Simulation summary

Mg6SiGe3 (Amm2, orthorhombic) was studied in DFT (LDA) (remark: doubtful: it includes the strain energy of another functional's geometry), where its Mg3Si2–Mg3Ge2 mixing energy (P4/mbm endmembers as reference) equals 2.259 meV per atom. Within hybrid DFT (HSE06), Mg3SiGe (Pmc2_1, orthorhombic) (remark: doubtful: it includes the strain energy of another functional's geometry) is found to have a Mg3Si2–Mg3Ge2 mixing energy (P4/mbm endmembers as reference) of 3.050 meV per atom. Within DFT (LDA), Mg6Si3Ge (Amm2, orthorhombic) (remark: doubtful: it includes the strain energy of another functional's geometry) is found to have a Mg3Si2–Mg3Ge2 mixing energy (P4/mbm endmembers as reference) of 2.220 meV per atom.